Simulation summary

transition-state theory on r2SCAN+rVV10 (no better than guessing on published processes) gives the initial uptake of RuO4 with no inhibitor on Cu(100), with half a layer of Cl in fourfold hollows (c(2×2)) versus amorphous SiO2 with 4.1 OH per nm² (p_precursor = 10 Pa) (remark: this method missed its lab check on sticking probabilities; first steps on ideal surfaces, not a film's selectivity; one patch of a glass that a learned potential made; the limits are for a further step that takes 1 s or no time; the slab has a lower form; this approach missed its lab check on selectivity; uptake on Cl-covered Cu is rough) a lower limit of log10 of the uptake rate on Cl-covered Cu over that on SiO2 (150 °C) of 0.8, a lower limit of log10 of the uptake rate on Cl-covered Cu over that on SiO2 (250 °C) of 0.5, a lower limit of log10 of the uptake rate on Cl-covered Cu over that on SiO2 (350 °C) of -0.8, a upper limit of log10 of the uptake rate on Cl-covered Cu over that on SiO2 (150 °C) of 18.6, a upper limit of log10 of the uptake rate on Cl-covered Cu over that on SiO2 (250 °C) of 17.3 and a upper limit of log10 of the uptake rate on Cl-covered Cu over that on SiO2 (350 °C) of 16.4.